{"formula": "SnGeGa4Se8", "sg": "R3m", "xc": "HSE06 hybrid DFT", "calculated band gap [eV]": 0.00}
{"formula": "AuNiSn", "sg": "P-62m", "case": "+0.8% biaxial strain in the (11-20) plane", "xc": "r2SCAN meta-GGA", "calculated band gap [eV]": 0.00}
{"formula": "C20H20S2", "sg": "P-1", "case": "external pressure of 0.5 GPa", "xc": "DFT-LDA", "calculated band gap [eV]": 2.70}
{"formula": "MgAu2Ga", "sg": "Fm-3m", "xc": "GW (G0W0 from PBEsol)", "calculated band gap [eV]": 0.00}
{"formula": "FePd2PtNi4", "sg": "Pm", "xc": "r2SCAN meta-GGA", "calculated band gap [eV]": 0.00}
{"formula": "Zr5NiZn4", "sg": "P4/mmm", "case": "+1.6% (001) biaxial strain", "xc": "TASK", "calculated band gap [eV]": 0.00}
{"formula": "CuCd2ScTe4", "sg": "I-42m", "case": "with the lattice vectors of CuCd2GaTe4", "xc": "GAM", "calculated band gap [eV]": 1.19}
{"formula": "Ba3SrMg2Si4O14", "sg": "Cm", "case": "+3% strain along [010], no Poisson relaxation", "xc": "HSE06 hybrid DFT", "calculated band gap [eV]": 6.04}
{"formula": "Co9AgCu2", "sg": "P-1", "case": "P-1 atomic arrangement with 67% mixed pairs", "xc": "HSE06 hybrid DFT", "calculated band gap [eV]": 0.00}
{"formula": "Mg4SSe2Te", "sg": "C222", "case": "+1.6% strain along [001], no Poisson relaxation", "xc": "HSE12s", "calculated band gap [eV]": 3.17}
{"formula": "zinc orthosilicate-V", "case": "(001) plane strained biaxially by +3%, remaining dimensions unchanged", "xc": "HSE06 hybrid DFT", "calculated band gap [eV]": 3.82, "experiment": "unstrained Zn2SiO4 (willemite, R-3): band gap 5.4 eV"}
{"formula": "CoPt3Al12", "sg": "P4/mmm", "xc": "r2SCAN meta-GGA", "calculated band gap [eV]": 0.00}
{"formula": "Sr2Si3", "sg": "Cmcm", "case": "+1.2% biaxial strain in the (001) plane", "xc": "r2SCAN meta-GGA", "calculated band gap [eV]": 0.00}
{"formula": "NbMoSi2C4", "sg": "P3m1", "xc": "r2SCAN meta-GGA", "calculated band gap [eV]": 0.00}
{"formula": "LiAcFeH6", "sg": "P3m1", "case": "uniaxial strain ε = -1% along [0001]", "xc": "r2SCAN+SOC", "calculated band gap [eV]": 1.08}
{"formula": "Cu2ZnHfS4", "sg": "Pmn21", "xc": "HSE06 hybrid DFT", "calculated band gap [eV]": 2.62}